Compound	Space group	Theory	Remark	Enthalpy of mixing ΔH_mix from the P3m1 end members InGaSb₂ and AlGaSb₂ [meV per atom]
Al₂InGa₃Sb₆	No. 157	HSE06	doubtful: it includes the strain energy of another functional's geometry	-2.787